Q: What does r2SCAN+rVV10 give for C10H10N5O6V (space group P-1)?
A: The electron effective mass is 12.00 m_e.

Task: estimate the r2SCAN+U result for Na2Ni(SeO4)2 (space group No. 2).
Answer: electron effective mass 0.71 m_e

Task: estimate the r2SCAN+U result for NiSeO4 (space group No. 31).
Answer: electron effective mass 0.51 m_e

Q: What does r2SCAN+rVV10 give for LiCdScBr6 (space group No. 163)?
A: The electron effective mass is 4.70 m_e.

Q: What does r2SCAN+rVV10 give for C6H12Li2O12S2 (space group No. 2)?
A: The electron effective mass is 12.00 m_e.

Task: estimate the r²SCAN result for LaTaON2 (space group No. 1).
Answer: electron effective mass 0.55 m_e

Task: estimate the r2SCAN+rVV10 result for C17H14O2 (space group No. 9).
Answer: electron effective mass 7.20 m_e

Q: What does r2SCAN+rVV10 give for C2H8NNaO6P2 (space group No. 2)?
A: The electron effective mass is 0.81 m_e.

Q: What does r2SCAN+rVV10 give for C12H8FN2O2V (space group P-1)?
A: The electron effective mass is 7.90 m_e.

Task: estimate the r2SCAN+U result for weberite-type Na2NiGaF7.
Answer: electron effective mass 0.58 m_e

Q: What does r²SCAN give for KSr4Sb3O12 (space group No. 229)?
A: The electron effective mass is 0.41 m_e.

Task: estimate the r2SCAN+rVV10 result for Cu(SO4)2 (space group No. 12).
Answer: electron effective mass 25.00 m_e